Simulation summary

Compound, Case, Method, Remark, Result
a-SiO2 (4.1 OH/nm²), "C atom (bonded to 3 H and C; C-C 1.52 Å; one of 2 alike) of intact adsorbed Hf(NEtMe)4, 0.69 nm⁻² coverage", r²SCAN ΔSCF on r²SCAN+rVV10 geometries, "not checked against measurements; one small patch, and a learned potential made the glass; the surface is metastable, as it has a lower form; at best metastable, as a reacted form is lower", core-level C 1s binding-energy shift (relative to C bonded to 3 H and C in gaseous Hf(NEtMe)4) -0.30 eV; initial-state part of the C 1s shift (relative to C bonded to 3 H and C in gaseous Hf(NEtMe)4) 0.54 eV; final-state (screening) part of the C 1s shift (relative to C bonded to 3 H and C in gaseous Hf(NEtMe)4) -0.84 eV
N on O's site in amorphous InGaZnO4 of low density (5.53 g/cm³), "at an O site originally bonded to Ga at 1.86 Å, Zn at 1.96 Å, In at 2.11 Å", r²SCAN, "a learned potential made the glass; not checked against measurements, and a related check on crystals missed; the RPA puts such levels lower in energy; one site in one model", transition level below conduction band (+1/-1) 0.70 eV
bare Ir(111), "C atom (bonded to 3 H and Al) of intact adsorbed AlMe2(OiPr), coverage 0.98 per nm²", r²SCAN+rVV10, "partly dissociated, with a bond stretched by over 18%", bond length C-H 1.09 Å; bond length C-Al 1.95 Å; height above the adsorbate-free surface's top heavy atom 3.7 Å
0.5 ML O(3-fold hollow)/Mo(110)-(2×1), "surface O atom (bonded to 3 Mo, and to In of the adsorbate; level with the adsorbate-free surface's top heavy atom) beside intact adsorbed InMe3, 0.89 nm⁻² coverage", RPBE ΔSCF on r²SCAN+rVV10 geometries, "its lab check passed, but had no case like this; at best metastable, as a reacted form is lower", "core-level O 1s binding energy (from the Fermi level, calibrated to one measured line) 530.41 eV"